First-principles data

| Crystal | Space group | Case | Method | Remark | Result |
|---|---|---|---|---|---|
| amorphous In-Ga oxide (In:Ga = 3:1) | - | In atom (with a share of the trapped electrons; neighbours O at 2.10, 2.15 and 2.21 Å; nearest metal In at 3.07 Å; 2.59 Å from the defect) at interstitial H (charge -1; as a hydroxyl; nearest metals In at 2.6 Å, In at 2.6 Å, In at 2.9 Å, In at 3.2 Å and In at 3.5 Å) | r²SCAN | not checked against measurements; a learned potential made the glass; metals trap two of the electrons, and in HSE06 such forms are almost never as stable as charge +1; without the cell's charged background, about 0.2 eV higher per unit of positive charge; with the core hole its sign may differ | initial-state ΔBE(In 1s) vs. the In mean in the defect-free film 0.74 eV; initial-state In 1s core-level binding energy shift relative to the same atom in the defect-free structure 0.69 eV |
| the aqueous cleavage of the Si-Si bond of SiH(OH)2-SiH3 (a cluster model of silicon) by water (helped by NH3) | - | 3 further explicit waters, etchant at 1 mol/L, associative path | DLPNO-CCSD(T)/CBS//B3LYP-D4 plus ωB97M-V/SMD solvation | this method missed its lab check | Gibbs energy change ΔG for forming the prereaction complex from the separated reactants at 25 °C 19.0 kJ/mol; G(first intermediate, adduct) − G(separated reactants) at 25 °C 60.3 kJ/mol; Gibbs free energy of the second intermediate (adduct) relative to the separated reactants at 25 °C 51.6 kJ/mol; ΔG_rel(TS3) vs. separated reactants, Si-Si dissociation, 25 °C 59.0 kJ/mol; Gibbs free energy of intermediate 3 (bond cleaved, new group on the central atom) relative to the separated reactants at 25 °C 24.8 kJ/mol; G(TS4) − G(separated reactants) for H transfer at 25 °C 29.9 kJ/mol |
| isolated W adatom on 2 ML of pseudomorphic Ti on Ta(110) | - | - | transition-state theory on RPBE with PBEsol's prefactor | not checked against measurements; the added element's arrangement is assumed | single-path hopping rate in the most favorable direction at 25 °C 1.1e+08 s⁻¹; single-path hopping rate in the most favorable direction at 100 °C 8.8e+08 s⁻¹; single-path hopping rate in the most favorable direction at 250 °C 9.8e+09 s⁻¹; single-path hopping rate in the most favorable direction at 400 °C 3.8e+10 s⁻¹ |
| Al(acac)(CH3)2(a) → Al(CH3)2(a) + acac(a) on platinum (111) | - | acac: acetylacetonate | rev-vdW-DF2 | this method missed its lab check; a bond is so stretched that an adsorbate may be little more than its pieces; a reactant or product has no intact minimum; further bonds break past the saddle | E_TS − E_IS, with the adsorbed reactant as initial state 0.70 eV |
| O vacancy with added H near the interface of amorphous Al2O3 on β-Ga2O3(-201) | - | 6.0 Å deep, β-Ga2O3 side of interface 1 | HSE | one site in one model; not checked against measurements | dissociation energy for release of a free H atom, defect charge q = +1 in both initial and final states 3.49 eV; binding energy (positive if bound) relative to a free H atom (Fermi level at the CBM of β-Ga2O3) 2.14 eV |
| tetragonal (P4mm) BaTiO3(001) sandwiched between VO2-terminated SrVO3(001) electrodes under short-circuit conditions | - | ferroelectric thickness 17 cation layers, BaO terminal planes, cubic perovskite SrVO3 contacts strained to match the film, ideally abrupt interfaces, one domain | PBEsol in Quantum ESPRESSO on r²SCAN+rVV10 geometries | the same calculation in HSE06 missed its lab check; carriers spilled into the film in r2SCAN+rVV10, so barriers and fields reflect a pinned band edge, not the interface | electron SBH at the interface on the tail side of the polarization vector 0.36 eV; electron injection barrier at the electrode to which the polarization points -0.18 eV; hole Schottky barrier height with polarization pointing away from the interface 1.45 eV; hole Schottky barrier height with polarization pointing toward the interface 1.99 eV |
| monoclinic ZrO2 | P21/c | As on Zr's site, net spin 0 μB at charge +1 and 1 μB at charge 0 | DD-r²SCAN + one-dimensional multiphonon theory with HSE06 coupling | one charge is never the lowest (negative U); one vibration describes it poorly; the carrier changes its orbital on the way; the host also self-traps holes; depends on where the coupling is taken; such values missed their lab check badly, and real capture can be far faster | direct MPE hole capture cross section at 300 K (initial charge 0) 1e-18 cm² |
| the gas-phase dissociative electron attachment e⁻ + Ru(NH2)(hfac)(CO)2 → Ru(NH2)(CO)2 + hfac⁻ | - | hfac: hexafluoroacetylacetonato | B2GP-PLYP-D3(BJ)//ωB97X-D3(BJ) | not checked against measurements | thermochemical threshold E_th(0 K) -0.32 eV |
| reaction AlH3(N(CH3)3)* → AlH2(N(CH3)3)* + H* on Mo(110) precovered with 2.3 (Cp) per nm² | - | 1.75 nm² surface supercell | harmonic transition-state theory on RPBE//rev-vdW-DF2 | it may split as it lands; may be too fast, as any rise to the separated fragments isn't counted | log10 k_fwd (s⁻¹) at 200 °C 12.1; log10 k_fwd (s⁻¹) at 300 °C 12.3; log10 k_fwd (s⁻¹) at 400 °C 12.5 |
| amorphous oxide of In and Ga in the atomic ratio 1:5 | - | O atom (bonded to 3 Ga; 2.55 Å from the defect) at interstitial H (charge +1; as a hydroxyl; nearest metals Ga at 2.4 Å, Ga at 2.5 Å, Ga at 2.6 Å, Ga at 3.0 Å and Ga at 3.4 Å) | r²SCAN | such values missed their lab check; a learned potential made the glass | ¹⁷O C_Q 3.71 MHz; electric-field-gradient (EFG) asymmetry η 0.75 |
| amorphous oxide of In and Zn in the atomic ratio 1:5 | - | Zn atom (bonded to 4 O; 3.40 Å from the defect) at an O vacancy (charge 0; the missing O was bonded to 4 Zn; nearest metals Zn at 1.6 Å, Zn at 1.7 Å, Zn at 1.8 Å, Zn at 2.5 Å and In at 3.0 Å) | LAK on r²SCAN geometries | such values missed their lab check; a learned potential made the glass; it may ionize in a larger cell | ⁶⁷Zn quadrupole coupling constant (C_Q) 19.4 MHz |
| [Cu(C9H6NO)(H2O)3]+ in water | - | square pyramidal, doublet, ligand bound by 1 phenolic O and 1 ring N; ligand, in any protonation state: 8-hydroxyquinolinate | ωB97M-V/SMD//B3LYP-D4 with 12 explicit outer waters | - | net IAO charge on the outer-sphere waters 0.18 e |
| 2×1 reconstruction of the clean Ge(001) surface | - | reaction SiH2Cl2(g) → SiHCl2* + H* (dissociative adsorption; SiHCl2 goes to the Ge atom and H to the Ga atom) at the two atoms of one dimer (bare Ge and bare Ga), surface cell area 2.56 nm² | r²SCAN+rVV10 | - | difference in zero-point energy between the transition state and the adsorbed state -0.04 eV; zero-point vibrational energy (ZPVE) correction to the TS energy, relative to the separated reactants -0.02 eV; ZPE correction to the adsorption energy of the unreacted adsorbed state 0.01 eV; ΔZPE of reaction (separated reactants → product) -0.02 eV |
| polar orthorhombic (Pca21) Hf0.5Zr0.5O2 with N on 3.12% of the anion sites and compensating vacancies on 1.56% of the O sites | - | (001) growth plane, -2% biaxial strain, disorder represented by a single quasi-random Hf16Zr16O61N2 supercell | r²SCAN+rVV10 | - | density 8.438 g/cm3; effective polar phonon frequency 330 cm^-1 |
| ZrSiO4 | I4_1/amd | fluorine–lanthanum complex (F_O–La_Zr), charge -1, spin 1/2, about Cs symmetry, nucleus: Zr with 7 O at 2.14 to 2.35 Å and 1 F at 2.38 Å, with the most spin | HSE | not checked against measurements; this charge is never the stable one | ⁹¹Zr quadrupole coupling constant C_Q -48.8 MHz; EFG asymmetry (V_xx − V_yy)/V_zz 0.66 |
| few-layer WS2 (N = 4, stacking order AbA BcB CbC AcA) | - | site order: bottom to top, uppercase = anion | rev-vdW-DF2 | not checked against measurements; this method probably binds layers somewhat too strongly | interlayer binding energy per interface 22.62 meV Å⁻² |